{"formula": "amorphous InGaZnO4", "case": "Ga atom (bonded to 4 O; 2.38 Å from the defect) at interstitial H (charge -1; as a hydroxyl; nearest metals Ga at 2.4 Å, Zn at 2.7 Å, In at 2.7 Å, Ga at 2.9 Å and Ga at 3.0 Å)", "xc": "DFT-r2SCAN", "remark": "such values missed their lab check; a learned potential made the glass; metals trap two of the electrons, and in HSE06 such forms are almost never as stable as charge +1; includes a lasting rearrangement of the glass", "NQCC C_Q for Ga-71 [MHz]": 19.5, "electric-field-gradient (EFG) asymmetry η": 0.50}